DFT results

Within DFT (r2SCAN), Zr3TaN (space group Pm-3m) is found to have an average volume per atom of 18.1 Å³ per atom.